DFT results

According to r2SCAN with HSE06 band edges, the Ni3B–AlGaN2(0001) interface (remark: this method failed its lab check) has an electron barrier of 1.96 eV and a hole barrier of 2.22 eV.
At the r2SCAN with HSE06 band edges level, the V2Ga5–InGaAs2(001) interface (remark: this method failed its lab check) shows an electron barrier of -0.03 eV and a hole barrier of 0.54 eV.